First-principles data

transition-state theory on HSE06-D3(BJ)//r²SCAN+rVV10 predicts that the reaction [C11H19O2]* + Hf(NMe2)4 → NMe2* + [C11H19O2]Hf(NMe2)3 (Hf(NMe2)4 = tetrakis(dimethylamido)hafnium) at a full inhibitor layer of 2,2,6,6-tetramethyl-3,5-heptanedione (enol) (bound by Hthd + OH* → C11H19O2* + H2O; 1.4 per nm²) on a-SiO2 with an OH site density of 4.1 sites/nm² (1.45 nm² cell, gas at 10 Pa) (remark: not checked against measurements; a higher saddle may lie on the way; one patch of a glass that a learned potential made; the reference layer relaxed to a lower form; the slab has a lower form; with estimated vibrations) has a log10 of the net rate per site in s⁻¹, ignoring competing reactions (150 °C) of -37.5, a log10 of the net rate per site in s⁻¹, ignoring competing reactions (250 °C) of -31.4 and a log10 of the net rate per site in s⁻¹, ignoring competing reactions (350 °C) of -27.2.